{"formula": "Si(100)-(2×1), with one Cl on each dimer atom", "case": "surface Si atom (bonded to Cl and 2 Si, and to F of the adsorbate; 2.0 Å below the adsorbate-free surface's top heavy atom; one of 2 alike) beside reacted XeF2 (split into Xe (with no bond to the surface) and 2 × F (on Si)), coverage 0.85 per nm²", "xc": "r2SCAN ΔSCF on r2SCAN+rVV10 geometries", "remark": "its lab check passed, but had no case like this; other products may be lower", "Si 2p3/2 core-electron binding energy (CEBE) from the adsorbate-free substrate's vacuum level on a scale anchored to one measured line [eV]": 106.95, "EB(Si 2p3/2) − EB(substrate Si 2p3/2) [eV]": 2.03, "ΔBE_initial(Si 2p3/2) vs. substrate peak [eV]": 1.35, "screening component of the substrate-referenced silicon 2p3/2 binding-energy shift [eV]": 0.68}
{"formula": "amorphous SiO2 after drying, with 1.4 free OH/nm² and exposed, strained Si centers", "case": "surface Si atom (bonded to 3 O, and to C of the adsorbate; 1.4 Å below the adsorbate-free surface's top heavy atom) beside reacted MgCp2 (split into C5H5Mg (on O) and C5H5 (on Si)), areal coverage of 0.69 per square nanometer", "xc": "PBEsol ΔSCF on r2SCAN+rVV10 geometries", "remark": "its lab check passed, but had no case like this; one small patch, and a learned potential made the glass; the surface is metastable, as it has a lower form; other products may be lower", "Si 2p3/2 core-electron binding energy (CEBE) from the adsorbate-free substrate's vacuum level on a scale anchored to one measured line [eV]": 108.01, "EB(Si 2p3/2) − EB(substrate Si 2p3/2) [eV]": -0.56}